Simulation summary

## Ba5In2Sn (space group Fmmm), Sb substituting for Sn, 1 in 4
optPBE-vdW results
density of states within about 0.4 eV of the Fermi energy: 1.093 states/eV per atom

## Cu₃O₂F₂ (space group P2₁/c), (010) surface plane, film 9.0 angstroms in thickness
PET-OMat-S (machine-learned potential) results
surface energy σ: 0.66 J/m^2